Simulation summary

Q: What does r²SCAN give for orthorhombic Cr$_2$Ni$_3$Rh$_3$ in Pmmm, no. 47?
A: The electrons per atom (filled shells, Cr 3d) is 4.9, the band centre from the Fermi level (filled shells, Cr 3d) is -2.44 eV, the electrons per atom (filled shells, Ni 3d) is 8.7, the band centre from the Fermi level (filled shells, Ni 3d) is -2.19 eV, the electrons per atom (filled shells, Rh 4d) is 8.3 and the band centre from the Fermi level (filled shells, Rh 4d) is -3.17 eV.

Task: estimate the r²SCAN result for rhombohedral O$_{12}$SbY$_6$ in R$\bar{3}$, no. 148.
Answer: electrons per atom (filled shells, Y 4d) 1.2, band centre from the Fermi level (filled shells, Y 4d) -2.25 eV, electrons per atom (filled shells, Sb 5s) 0.7, band centre from the Fermi level (filled shells, Sb 5s) -7.29 eV, electrons per atom (filled shells, Sb 5p) 1.1 and band centre from the Fermi level (filled shells, Sb 5p) -4.18 eV

Q: What does r²SCAN give for hexagonal AlMg$_3$Pd$_2$Y$_3$ in P$\bar{6}$2m, no. 189?
A: The electrons per atom (filled shells, Y 4d) is 2.1, the band centre from the Fermi level (filled shells, Y 4d) is -1.83 eV, the electrons per atom (filled shells, Pd 4d) is 9.4, the band centre from the Fermi level (filled shells, Pd 4d) is -3.26 eV, the electrons per atom (filled shells, Al 3p) is 3.3 and the band centre from the Fermi level (filled shells, Al 3p) is -2.12 eV.

Q: What does r²SCAN give for cubic MgOY$_3$ in Pm$\bar{3}$m, no. 221?
A: The electrons per atom (filled shells, Y 4d) is 2.2, the band centre from the Fermi level (filled shells, Y 4d) is -1.39 eV, the electrons per atom (filled shells, O 2p) is 4.9 and the band centre from the Fermi level (filled shells, O 2p) is -6.16 eV.